Calculated properties

green phase BaDy2CuO5 by DFT-LDA (remark: 4f moments left out) => Cu spin magnetic moment ms 0.51 μB